Relaxed structures from a DFT study of the reaction Si-H* + Ti(C5Me5)(OMe)3 → Si-Ti(C5Me5)(OMe)2* + MeOH (ligand exchange on a hydrogen-ended surface) on Si(100)-(2×1), with one H on each dimer atom

They can include metastable forms, forms that only their symmetry keeps from distorting, and reference structures, such as a clean host or a free molecule. Many lattices were held, and may come from another functional. Learned potentials proposed many of the starting structures, and made any amorphous part.

A slab (12 C, 44 H, 2 O, 56 Si and 1 Ti atoms), relaxed in r2SCAN+rVV10 with the first 32 atoms held:
115
Lattice="10.8715 0 0 0 10.8715 0 0 0 30" pbc="T T F"
H 0.806 0.806 6.005
H 6.239 0.804 6
H 1.912 1.912 6.005
H 7.35 1.914 6
H 3.524 3.524 6.005
H 8.957 3.522 6
H 4.63 4.63 6.005
H 10.068 4.632 6
H 0.804 6.239 6
H 6.242 6.242 6.005
H 7.348 7.348 6.005
H 1.914 7.35 6
H 3.522 8.957 6
H 8.959 8.959 6.005
H 4.632 10.068 6
H 10.066 10.066 6.005
Si 0 0 6.928
Si 5.436 0 6.928
Si 2.718 2.718 6.928
Si 8.154 2.718 6.928
Si 0 5.436 6.928
Si 5.436 5.436 6.928
Si 2.718 8.154 6.928
Si 8.154 8.154 6.928
Si 4.077 1.359 8.287
Si 9.513 1.359 8.287
Si 1.359 4.077 8.287
Si 6.795 4.077 8.287
Si 4.077 6.795 8.287
Si 9.513 6.795 8.287
Si 1.359 9.513 8.287
Si 6.795 9.513 8.287
Si 8.123 0.029 9.638
Si 5.462 2.692 9.643
Si 10.85 2.739 9.639
Si 2.697 5.456 9.636
Si 0.019 8.134 9.638
Si 5.416 8.176 9.639
Si 8.178 5.408 9.651
Si 2.745 10.848 9.651
Si 1.353 1.36 10.919
Si 4.077 4.075 10.911
Si 6.795 6.801 10.918
Si 9.503 9.52 10.903
Si 6.795 1.36 11.092
Si 9.508 4.052 11.089
Si 1.36 6.794 11.064
Si 4.102 9.517 11.088
Si 10.841 0.014 12.223
Si 2.72 2.718 12.228
Si 5.435 5.434 12.224
Si 8.143 8.18 12.227
Si 8.161 2.686 12.515
Si 0.003 5.427 12.455
Si 2.728 8.151 12.453
Si 5.467 10.865 12.515
Si 4.005 1.435 13.723
Si 1.43 4.004 13.711
Si 6.717 4.151 13.718
Si 4.148 6.722 13.71
Si 9.444 6.874 13.664
Si 1.279 9.584 13.653
Si 9.551 1.209 13.79
Si 6.943 9.471 13.787
Si 2.171 0.507 14.875
Si 0.491 2.208 14.908
Si 4.919 3.237 14.938
Si 3.216 4.937 14.931
Si 7.643 5.979 14.878
Si 5.943 7.662 14.907
Si 10.398 8.634 14.878
Si 8.697 10.322 15.181
H 8.647 3.474 16.05
H 4.677 10.438 16.067
H 0.067 8.12 16.166
H 2.447 0.112 16.285
H 0.201 2.556 16.334
H 5.289 2.873 16.34
H 2.842 5.313 16.329
H 8.026 5.685 16.286
H 5.59 7.964 16.331
C 8.384 3.306 17.101
C 4.857 10.734 17.107
O 6.219 0.041 17.302
H 4.324 0.801 17.294
H 7.401 3.755 17.283
O 8.348 1.943 17.355
H 0.486 10.578 17.4
Ti 7.943 0.241 17.644
H 7.987 7.571 17.578
H 9.135 3.81 17.725
H 9.74 7.576 17.718
H 4.454 9.95 17.76
H 0.59 8.974 18.111
C 8.817 7.768 18.263
C 0.33 10.011 18.324
C 8.764 9.153 18.813
C 9.808 10.133 18.848
H 6.092 8.345 18.875
H 10.75 1.883 18.982
H 8.74 7.031 19.072
H 1.047 10.396 19.057
C 7.651 9.677 19.513
C 9.328 0.384 19.564
C 6.367 8.954 19.74
C 10.105 1.629 19.827
H 5.543 9.642 19.941
C 7.983 0.119 19.957
H 9.448 2.482 20.01
H 6.039 0.875 20.48
H 7.319 2.088 20.516
H 6.446 8.279 20.601
C 7.091 1.039 20.723
H 10.746 1.513 20.71
H 7.205 0.889 21.803

A slab (12 C, 44 H, 2 O, 56 Si and 1 Ti atoms), relaxed in r2SCAN+rVV10 with the first 32 atoms held:
115
Lattice="10.8715 0 0 0 10.8715 0 0 0 30" pbc="T T F"
H 0.806 0.806 6.006
H 6.239 0.804 6
H 1.912 1.912 6.006
H 7.35 1.914 6
H 3.524 3.524 6.006
H 8.957 3.522 6
H 4.63 4.63 6.006
H 10.068 4.632 6
H 0.804 6.239 6
H 6.242 6.242 6.006
H 7.348 7.348 6.006
H 1.914 7.35 6
H 3.522 8.957 6
H 8.959 8.959 6.006
H 4.632 10.068 6
H 10.066 10.066 6.006
Si 0 0 6.928
Si 5.436 0 6.928
Si 2.718 2.718 6.928
Si 8.154 2.718 6.928
Si 0 5.436 6.928
Si 5.436 5.436 6.928
Si 2.718 8.154 6.928
Si 8.154 8.154 6.928
Si 4.077 1.359 8.287
Si 9.513 1.359 8.287
Si 1.359 4.077 8.287
Si 6.795 4.077 8.287
Si 4.077 6.795 8.287
Si 9.513 6.795 8.287
Si 1.359 9.513 8.287
Si 6.795 9.513 8.287
Si 8.131 0.023 9.642
Si 5.464 2.689 9.645
Si 10.846 2.74 9.64
Si 8.175 5.411 9.647
Si 2.693 5.46 9.635
Si 0.019 8.135 9.644
Si 5.415 8.18 9.64
Si 2.743 10.851 9.647
Si 1.348 1.356 10.916
Si 4.075 4.077 10.903
Si 6.798 6.806 10.917
Si 9.507 9.517 10.922
Si 6.802 1.353 11.093
Si 9.502 4.059 11.085
Si 1.36 6.795 11.072
Si 4.097 9.525 11.085
Si 10.856 0.008 12.242
Si 2.712 2.722 12.213
Si 5.431 5.441 12.211
Si 8.147 8.17 12.245
Si 8.16 2.69 12.513
Si 10.861 5.43 12.457
Si 2.726 8.166 12.456
Si 5.465 10.866 12.515
Si 4 1.449 13.706
Si 1.415 4.001 13.696
Si 6.703 4.152 13.704
Si 4.155 6.739 13.693
Si 9.446 6.869 13.696
Si 1.285 9.582 13.693
Si 9.572 1.232 13.79
Si 6.925 9.455 13.795
Si 2.217 0.498 14.902
Si 0.522 2.201 14.929
Si 4.865 3.287 14.903
Si 3.18 4.976 14.892
Si 7.654 5.934 14.898
Si 5.953 7.63 14.929
Si 10.391 8.638 14.918
Si 8.687 10.345 15.135
H 5.862 0.649 16.017
H 7.504 2.305 16.019
H 2.61 0.111 16.287
H 0.223 2.582 16.346
H 5.165 2.986 16.329
H 2.818 5.341 16.296
H 8.037 5.533 16.281
H 5.571 7.925 16.346
H 10.861 8.172 16.257
H 8.915 2.88 16.907
H 5.302 10.1 16.9
C 5.597 0.275 17.009
C 7.871 2.574 17.012
H 4.712 0.832 17.337
H 7.303 3.453 17.339
Ti 8.834 10.217 17.791
C 6.714 0.435 17.978
C 7.72 1.454 17.98
O 8.566 8.455 17.975
O 10.594 10.493 17.996
H 9.163 6.511 18.179
H 1.383 0.783 18.346
H 7.411 6.787 18.314
H 1.653 9.897 18.313
C 8.398 7.2 18.555
C 0.954 10.684 18.621
H 10.287 2.419 18.684
H 5.747 8.753 18.67
C 8.521 1.276 19.133
C 6.903 10.506 19.13
C 9.651 2.162 19.535
C 6.039 9.359 19.531
H 8.494 7.263 19.647
H 0.846 10.646 19.713
C 8.045 0.126 19.829
H 9.271 3.103 19.952
H 5.118 9.717 20.005
H 6.539 8.703 20.246
H 10.281 1.7 20.296
C 8.603 10.441 21.098
H 8.458 9.36 21.164
H 9.675 10.635 21.188
H 8.118 0.015 21.974

A slab (12 C, 44 H, 2 O, 56 Si and 1 Ti atoms), relaxed in r2SCAN+rVV10 with the first 32 atoms held:
115
Lattice="10.8715 0 0 0 10.8715 0 0 0 30" pbc="T T F"
H 0.806 0.806 6.005
H 6.239 0.804 6
H 1.912 1.912 6.005
H 7.35 1.914 6
H 3.524 3.524 6.005
H 8.957 3.522 6
H 4.63 4.63 6.005
H 10.068 4.632 6
H 0.804 6.239 6
H 6.242 6.242 6.005
H 7.348 7.348 6.005
H 1.914 7.35 6
H 3.522 8.957 6
H 8.959 8.959 6.005
H 4.632 10.068 6
H 10.066 10.066 6.005
Si 0 0 6.928
Si 5.436 0 6.928
Si 2.718 2.718 6.928
Si 8.154 2.718 6.928
Si 0 5.436 6.928
Si 5.436 5.436 6.928
Si 2.718 8.154 6.928
Si 8.154 8.154 6.928
Si 4.077 1.359 8.287
Si 9.513 1.359 8.287
Si 1.359 4.077 8.287
Si 6.795 4.077 8.287
Si 4.077 6.795 8.287
Si 9.513 6.795 8.287
Si 1.359 9.513 8.287
Si 6.795 9.513 8.287
Si 8.135 0.021 9.643
Si 5.47 2.683 9.635
Si 10.848 2.74 9.644
Si 2.69 5.463 9.633
Si 0.013 8.138 9.641
Si 5.412 8.178 9.643
Si 2.742 10.849 9.647
Si 8.176 5.416 9.65
Si 1.349 1.35 10.921
Si 4.08 4.07 10.879
Si 6.802 6.813 10.925
Si 9.51 9.518 10.931
Si 6.807 1.354 11.087
Si 9.508 4.068 11.089
Si 1.347 6.798 11.068
Si 4.084 9.516 11.089
Si 2.723 2.725 12.195
Si 5.438 5.418 12.19
Si 10.86 0.003 12.259
Si 8.143 8.184 12.266
Si 8.172 2.692 12.504
Si 10.862 5.444 12.474
Si 2.696 8.159 12.462
Si 5.466 10.862 12.496
Si 4.133 6.701 13.645
Si 4.013 1.442 13.674
Si 1.437 4.001 13.684
Si 6.717 4.144 13.695
Si 9.434 6.885 13.727
Si 1.269 9.574 13.74
Si 9.573 1.239 13.79
Si 6.909 9.479 13.811
Si 2.238 0.516 14.887
Si 0.543 2.208 14.907
Si 4.913 3.238 14.897
Si 3.217 4.938 14.897
Si 7.616 5.949 14.898
Si 5.896 7.623 14.869
Si 10.325 8.681 14.967
Si 8.636 10.418 15.191
H 2.669 0.2 16.281
H 0.312 2.6 16.322
H 5.276 2.872 16.297
H 2.844 5.329 16.292
H 7.932 5.603 16.316
H 5.421 7.864 16.26
H 10.749 8.19 16.315
H 5.769 10.084 16.437
H 9.559 4.133 17.034
H 7.611 8.169 17.094
H 5.105 0.671 17.168
C 5.514 10.554 17.388
O 8.993 2.229 17.512
H 1.483 9.817 17.459
Ti 8.902 0.458 17.748
H 4.712 9.952 17.835
C 9.269 3.539 17.907
O 10.596 10.761 17.895
H 6.369 2.719 18.081
C 7.553 8.193 18.185
C 0.812 9.985 18.307
C 6.68 10.648 18.313
H 8.387 4.007 18.363
H 6.63 7.669 18.46
H 10.099 3.557 18.625
H 8.395 7.613 18.567
H 0.488 9.01 18.684
C 7.563 9.589 18.708
C 6.988 0.917 19.098
C 6.268 2.223 19.05
H 1.373 10.508 19.092
H 5.197 2.076 19.224
C 8.412 10.089 19.721
H 6.634 2.907 19.818
C 8.093 0.594 19.93
H 9.692 8.389 20.064
C 9.398 9.326 20.538
H 8.596 2.547 20.675
H 10.305 9.903 20.734
H 9.861 1.342 20.901
C 8.778 1.496 20.903
H 8.96 9.075 21.511
H 8.43 1.313 21.927
